{"compound": "amorphous La2O3 on amorphous HfO2", "system": "mean line of the regular O atoms inside the amorphous HfO2 in a stack", "method": "r2SCAN ΔSCF on HSE06 geometries", "remark": "one small model of the interface; includes this model's interface dipole", "ECL(O 1s) − E_VBM(a-La2O3) on a binding-energy scale calibrated to one measured line [eV]": 528.81}
{"compound": "(0001) face of beta-Si3N4 bearing 6.0 NH2 and 6.0 NH species per square nanometre", "system": "surface N atom (bonded to 2 H and Si, and to Hf of the adsorbate; donating an H bond to N; 0.1 Å above the adsorbate-free surface's top heavy atom; one of 2 alike) beside the adsorbed product of the step N-HfCl(NH2)2* + NH3 → N-Hf(NH2)3* + HCl (earlier: HfCl4 binds at N-H and loses Cl as HCl, then NH3 replaces the grafted group's Cl with NH2, releasing HCl (twice)), coverage 0.67 per nm²", "method": "HSE06 ΔSCF on r2SCAN+rVV10 geometries", "remark": "its lab check passed, but had no case like this; the product may have lower forms", "N 1s core-level binding energy (CLBE, from the surface's pre-adsorption vacuum level, aligned to one measured peak) [eV]": 402.47, "N 1s CLS relative to the substrate component [eV]": 2.03}
{"compound": "one Cu atom on free-standing monolayer 1H-MoS2 with one S vacancy in the upper face, at 6% biaxial tension", "method": "r2SCAN+rVV10", "remark": "this method missed its lab check", "depth of the deepest binding site below the free-atom energy (positive if bound) [eV]": 3.62, "ETS (through-sheet penetration, free atom = 0) [eV]": -2.49, "ΔE at the most stable site vs. bulk Cu [eV]": 0.52, "formation energy of the pass-through transition state, referenced to bulk Cu [eV]": 1.64, "energy change from an adatom on the pristine sheet to the most stable site [eV]": -1.06, "energy change from an adatom on the pristine sheet to the transition state for crossing the sheet [eV]": 0.06}
{"compound": "hexagonal indium monoarsenide", "space_group": "No. 186", "system": "slip by 1/3[2-1-10] on the (0001) plane, in the shuffle set", "method": "PBEsol on r2SCAN geometries", "remark": "not checked against measurements", "unstable stacking fault energy γ_usf with relaxation only normal to the slip plane [mJ/m²]": 746}
{"compound": "CH3C(CH3)N on Co(0001)", "method": "r2SCAN+rVV10//rev-vdW-DF2", "remark": "the same calculation in rev-vdW-DF2 missed its lab check", "E_f [CH4(g)/NH3(g)/H2(g) reference] [eV]": 2.02}
{"compound": "amorphous 4:2:3 indium-gallium-zinc oxide", "system": "O atom (bonded to 1 In, 1 Ga and 2 Zn; to 1 In, 1 Ga and 1 Zn without the defect; 2.80 Å from the defect) at an O vacancy holding two H (charge 0; as two H on metals; the missing O was bonded to 2 In and 2 Ga; nearest metals Ga at 1.7 Å, Ga at 2.2 Å, In at 2.4 Å, In at 2.4 Å and Zn at 3.6 Å)", "method": "DFT-r2SCAN", "remark": "such values missed their lab check; a learned potential made the glass", "¹⁷O quadrupole coupling constant (C_Q) [MHz]": 3.49, "η (EFG)": 0.51}
{"compound": "amorphous In2O3", "system": "reaction In-O + HF → In-F + H-O of one molecule with one In-O bond, at one 2.24 Å bond picked for a low transition state, with the attacked In bonded to 5 O, and the leaving O to 4 In at angles of 97°, 101° and 135° to the bond", "method": "r2SCAN+rVV10", "remark": "a learned potential made the glass; other bonds change too; the molecule falls apart with no barrier", "reaction-energy zero-point correction ΔZPE (free gas and pristine glass as reference) [eV]": 0.13}
{"compound": "reaction HF + GeH(GeH3)(SiH3)2 → GeHF(SiH3)2 + GeH4 in aqueous solution", "system": "undissociated molecules at 1 mol/L in pure water, no explicit solvent", "method": "PBE0-D3(BJ)/SMD//B3LYP-D4", "remark": "checked against only a few measurements; the continuum hydrates HF too weakly", "ΔG at 25 °C [kJ/mol]": 3.6}
{"compound": "monoclinic ZrO2", "space_group": "P21/c", "system": "interstitial Ta", "method": "G0W0 from r2SCAN + r2SCAN relaxation energies", "remark": "a lower state may be missing; spin-orbit coupling matters here, and is left out; less sure for a partly filled d or f shell; an unsure finite-size correction; the host's gap may be too narrow; not converged with the cell's size; not checked against measurements", "(4+/5+) charge transition level above the VBM [eV]": 2.31, "(3+/4+) charge transition level above the VBM [eV]": 3.02}
{"compound": "gaseous InC4H12NO, the monomer of In2(C2H6NO)2(Me)4 (C2H6NO has SMILES CN(C)[O-])", "system": "from the crystal with space group P21/c, 2 formula units per primitive cell, hypothetical packing copied from the Ga analogue", "method": "rev-vdW-DF2", "dipole moment [D]": 2.30, "lowest harmonic frequency [cm^-1]": 35}
{"compound": "orthorhombic dinickel silicide", "space_group": "No. 62", "system": "free-standing [010] nanowire (d = 0.47 nm), 6 atoms per repeat, as Ni4Si2, 300 K, current along the wire", "method": "RPBE on rescaled r2SCAN geometries", "remark": "not checked against measurements", "conductance in the ballistic limit [G₀]": 4.00, "G_ballistic/A [×10¹⁵ S/m²]": 1.72, "ballistic conductance per area normalized to the bulk value": 2.67, "bulk-normalized conductivity (CRTA, same τ as bulk)": 3.93}
{"compound": "hydroxylated β-Ga2O3(010), with 5.8 terminal OH and 5.8 bridging OH per nm²", "system": "reaction O-H* + InMe2(dmp) → O-InMe(dmp)* + CH4 (first ligand exchange; dmp = 3-dimethylaminopropyl), 1.37 nm² cell", "method": "ωB97M-V//r2SCAN+rVV10", "remark": "not checked against measurements", "precursor-state adsorption energy before reaction (negative = bound) [eV]": -1.00, "overall reaction energy at the best site found, separated reactants to separated products [eV]": -1.68}
{"compound": "gas-phase dissociative electron attachment e⁻ + InMe2(NSi2H6) → InMe(NSi2H6)⁻ + CH3", "method": "CCSD(T)//ωB97X-D3(BJ)", "remark": "not checked against measurements", "thermodynamic energy threshold E_thr at 0 K [eV]": 0.50}
{"compound": "dissociative electron attachment to gas-phase PbCl4 yielding PbCl3⁻ + Cl", "method": "B2GP-PLYP-D3(BJ)//ωB97X-D3(BJ)", "remark": "not checked against measurements", "thermodynamic energy threshold E_thr at 0 K [eV]": -2.41}
{"compound": "(10-10) face of AlN whose topmost Al atoms each carry one NH2 and whose topmost N atoms each carry one H", "system": "band of the rock of NH2 bonded to Al (mixed with the wag of NH2 bonded to Al; the lower in wavenumber of 2 such; 4 modes per cell) at the reacting site after the step N-H* + HfCl4 → N-HfCl3* + HCl, 0.9 nm² cell", "method": "DFT-PBEsol", "remark": "the product may have lower forms; less sure, as it couples to atoms that were held", "intensity-weighted average harmonic wavenumber [cm^-1]": 674}
{"compound": "the aqueous cleavage of the B-N bond of B(OH)2-NHSiH3 (a cluster model of SiBN) by HF with H3O⁺", "system": "3 further explicit waters, etchant at 1 mol/L, its parts already together, associative path", "method": "r2SCAN-D4/SMD//B3LYP-D4", "remark": "this method missed its lab check", "activation free energy at 25 °C (largest rise from the reactants or any earlier minimum) [kJ/mol]": 36.9, "per-bond log10 TST rate (rate in s⁻¹) for 1 M preassociated etchant at T = 25 °C": 6.3}
{"compound": "monoclinic (P21/c) ZrO2 with Y on 12.5% of the cation sites and compensating vacancies on 3.12% of the O sites, with the dopants clustered on neighbouring sites", "system": "stress-free, Zr28Y4O62 cell", "method": "DFT-HSE06", "remark": "not checked against measurements", "smallest pseudocubic lattice constant [Å]": 5.198, "intermediate pseudocubic lattice parameter [Å]": 5.213, "largest of the three pseudocubic cell lengths [Å]": 5.353}
{"compound": "Hf0.5Zr0.5O2 (T phase, P42/nmc symmetry)", "system": "clamped to the polar phase's (101) plane at 0% biaxial strain, in its own lowest orientation, one quasi-random Hf16Zr16O64 cell", "method": "DFT-r2SCAN", "remark": "not checked against measurements", "orientationally averaged ε∞": 4.91}
{"compound": "gas-phase dissociative electron attachment e⁻ + B(allyl)Me2 → BMe2⁻ + allyl", "method": "r2SCAN-D4//ωB97X-D3(BJ)", "remark": "not checked against measurements", "thermodynamic energy threshold E_thr at 0 K [eV]": 3.47}
{"compound": "clean Ru(0001) surface", "system": "O atom (in CO; bonded to C) of the adsorbed product of the step Ru(dmbd)(CO)3 → Ru(dmbd)(CO)2* + CO* (dmbd = 2,3-dimethylbutadiene), coverage 0.99 per nm²", "method": "PBEsol ΔSCF on r2SCAN+rVV10 geometries", "remark": "not checked against measurements; the product may have lower forms", "O 1s core-electron binding energy shift (ΔCEBE) relative to O attached to C in an isolated Ru(dmbd)(CO)3 molecule, after adding the adsorbate-free slab's work function [eV]": -3.61}
{"compound": "surface reaction cyclo[CH2CH2CH2CH2CH2](ads) → cyclo[CH2CH2CH2CH2CH](ads) + H(ads) on MnP-type RhSi(011) (Si termination, b < a < c setting)", "method": "rev-vdW-DF2", "stretched C-H bond length in the TS geometry (bond breaking) [Å]": 1.52, "TS imaginary mode frequency with a frozen slab (absolute value) [cm^-1]": 1046, "net atomic Bader charges summed over the adsorbate in the transition state [e]": -0.32, "ΔZPE‡ (forward) [eV]": -0.13}
{"compound": "Si(100)-(2×1):H (one H per dimer atom)", "system": "reaction Si-H* + ZrCl4 → Si-Cl* + ZrHCl3 (ligand's swap with surface hydrogen), 1.18 nm² cell", "method": "transition-state theory on HSE06-D3(BJ)//r2SCAN+rVV10", "remark": "not checked against measurements; the products lie above the transition state", "log10 reaction rate (s⁻¹ per free site, from the gas, 1 Torr, 100 °C)": -5.4, "log10 reaction rate (s⁻¹ per free site, from the gas, 1 Torr, 200 °C)": -4.1, "log10 reaction rate (s⁻¹ per free site, from the gas, 1 Torr, 300 °C)": -3.2, "log10 reaction rate (s⁻¹ per free site, from the gas, 1 Torr, 400 °C)": -2.6, "log10 surface reaction rate constant (s⁻¹, from the adsorbed state, 100 °C)": -2.4, "log10 surface reaction rate constant (s⁻¹, from the adsorbed state, 200 °C)": 0.7}
{"compound": "the gas-phase dissociation SiMe2(SH)⁺ → SiMe2 + SH⁺", "method": "ωB97M-V//ωB97X-D3(BJ)", "remark": "not checked against measurements", "D(0 K) [eV]": 6.98}
{"compound": "4H-carborundum", "system": "Sn replacing Si (Sn_Si), 4H polytype, hexagonal (h) Si site, neutral, averaged over directions", "method": "PBEsol (partly with r2SCAN force constants) + T-matrix and Boltzmann transport", "remark": "the same calculation in r2SCAN missed its lab check; from a small supercell, whose images affect the defect strongly", "critical defect density nc for a 10% loss of lattice thermal conductivity (LTC) at room temperature [per cm³]": 1.1e+18, "critical defect density nc for a 50% loss of lattice thermal conductivity (LTC) at room temperature [per cm³]": 4.1e+19}